First-principles data

When trigonal calcium orthosilicate (P-3m1, trigonal) is calculated with HSE06@PBE, the calculated smallest direct gap is 6.023 eV. We ran GGA-PBE on monoclinic BiSbTe4Tl2 (C2/m, monoclinic) and found that its calculated smallest direct gap is 0.254 eV. When Na6CSe (R-3m) is calculated with GGA-PBEsol, the density of states within about 0.2 eV of the Fermi level is 0.478 states/eV per atom. When Sr2FeBiO6 (P4/mmm) is calculated with HSEsol, the calculated band gap is 0.0 eV. We ran GGA-PBE on rhombohedral Ge3N8Si3 (R3, rhombohedral) (-4.5% (0001) biaxial strain) and found that its calculated band gap is 3.3 eV. When a two-dimensional structure of In2SSe is calculated with RPBE (remark: without LO-TO splitting), the top optical phonon is 251 cm-1. We ran LDA on orthorhombic NbP2Ta (Imm2, orthorhombic) ((010) plane strained biaxially by +1%, remaining dimensions unchanged) and found that its lowest optical phonon at the zone centre (negative if imaginary) is 159.8 cm⁻¹. When tetragonal Cd2S3Zn (I-4m2, tetragonal) (+3% uniaxial deformation along [100]) is calculated with GGA-PBEsol, the mean electron mass is 0.13 m_e. We ran r²SCAN on dhcp Al (P63/mmc) (+2% biaxial strain in the (0001) plane) and found that its density of states within about 0.2 eV of the Fermi level is 0.378 states/eV per atom, its mean Fermi velocity is 13.60 10⁵ m/s, its energy relative to the unstrained cell is 6.508 meV/atom and its mean in-plane stress, positive in tension is 2.871 GPa. We ran rev-vdW-DF2 on trigonal Mo2SeTe3 (P3m1, trigonal) (-0.8% uniaxial deformation along [0001]) and found that its mean transverse strain is 0.062 %. When Li6PAs (P4/mmm) is calculated with GGA-PBEsol, the density of states within about 0.2 eV of the Fermi level is 0.445 states/eV per atom. We ran LDA on CaCr4S8 (R-3m) (no spin) (remark: doubtful) and found that its density of states within about 0.4 eV of the Fermi level is 0.914 states/eV per atom. We ran HSEsol on a two-dimensional structure of chromium germanium tritelluride and found that its largest spin moment on one atom is 3.286 μB. When orthorhombic MoSe4W (Pmma, orthorhombic) (+1% (001) biaxial strain) is calculated with GFN1-xTB (tight binding), the volume is 20 Å³/atom. When cubic indium(II) telluride (Fm-3m, cubic) (-1% (001) biaxial strain) is calculated with LDA, the lowest optical phonon at the zone centre (negative if imaginary) is 82.47 cm⁻¹. We ran r²SCAN on HfTiNbN3 (P3m1) (-2.4% biaxial strain in the (0001) plane, other dimensions held) and found that its density of states within about 0.2 eV of the Fermi level is 0.380 states/eV per atom.